DD-PBE0 on HSE06 geometries predicts that a pair made of a vacant Si site and P replacing Si in 4H-silicon carbide (space group No. 186) (4H polytype, charge -2, spin 1/2, on the hexagonal site of Si and the quasi-cubic site of Si, about C1 symmetry) has a total carbon spin population of 0.95 electrons, a total phosphorus spin population of 0.00 electrons and a total silicon spin population of 0.05 electrons. hybrid DFT (HSE06) predicts that a pair made of Sn replacing Si and C replacing O in α-quartz silicon dioxide (space group No. 154) (charge -1, spin 1/2, about C1 symmetry) has a total carbon spin population of 0.83 electrons, a total oxygen spin population of 0.11 electrons, a total silicon spin population of 0.04 electrons and a total tin spin population of 0.03 electrons. hybrid DFT (HSE06) gives a substitutional F atom in diamond (carbon) (charge +2, spin 1/2, about C3v symmetry) a total carbon spin population of 0.94 electrons and a total fluorine spin population of 0.06 electrons. PBEsol on HSE06 geometries predicts that the C interstitial in β-silicon nitride (space group No. 176) (charge -1, spin 1/2, about Cs symmetry) has a total carbon spin population of 0.04 electrons, a total nitrogen spin population of 0.88 electrons and a total silicon spin population of 0.08 electrons. hybrid DFT (HSE06) gives a pair made of a vacant O site and C replacing O in monoclinic hafnium dioxide (space group No. 14) (charge +1, spin 1/2, on the O site with 4 Hf at a mean 2.20 Å and the O site with 3 Hf at a mean 2.08 Å, about C1 symmetry) (remark: this charge is never the stable one) a total carbon spin population of 0.69 electrons, a total hafnium spin population of 0.11 electrons and a total oxygen spin population of 0.20 electrons. r2SCAN on HSE06 geometries predicts that the C interstitial in zinc-blende SiGe (an ordered alloy, charge -1, spin 1/2, about Cs symmetry) has a total carbon spin population of 0.02 electrons, a total germanium spin population of 0.67 electrons and a total silicon spin population of 0.31 electrons. DD-PBE0 on HSE06 geometries gives C on Si's site next to interstitial Cr in diamond cubic Si (space group Fd-3m) (charge 0, spin 2, about Cs symmetry) a total carbon spin population of -0.03 electrons, a total chromium spin population of 3.41 electrons and a total silicon spin population of 0.62 electrons. DD-PBE0 on HSE06 geometries gives C on O's site in wurtzite ZnO (space group P63mc) (charge +1, spin 3/2, about C3v symmetry) (remark: this charge is never the stable one) a total carbon spin population of 2.00 electrons, a total oxygen spin population of 0.56 electrons and a total zinc spin population of 0.45 electrons.